Crystal, Symmetry, System, Theory, Result
InGeTe3, R-3, (0001) slab, r2SCAN+rVV10, ionisation energy 5.53 eV
Mn4PrLaSi4, P4/mmm, -, r2SCAN, average volume per atom 18.3 Å^3/atom
Ra8Y4CuW3O24, I4/mmm, -, r2SCAN+U+rVV10, magnetic moment 0.00 μ_B/atom
NbTi8, C2/m, "double counting: fixed, bands: pbesol, kelvin: 600", "PBEsol+DMFT at 600 K with a fixed double counting, paramagnetic", "DMFT bandgap Eg in the PM phase 0.0 eV; ratio of the DMFT effective mass to the band mass 1.20; Sommerfeld constant per formula unit calculated within DMFT 32.6 mJ/(mol K²); maximum persistent local moment μ_loc (one Cartesian component, paramagnetic DMFT) 0.20 Bohr magnetons; largest equal-time local moment along one axis in DMFT 1.80 Bohr magnetons"